Simulation summary

- low-density amorphous InGaZnO4 (4.75 g/cm³), In atom (bonded to 5 O at 2.01 to 2.35 Å), defect-free, melt-quenched sample 2: DFT-r2SCAN (remark: such values missed their lab check, which had only other elements; a learned potential made the glass) C_Q(¹¹⁵In) -190 MHz, quadrupolar asymmetry parameter η_Q 0.33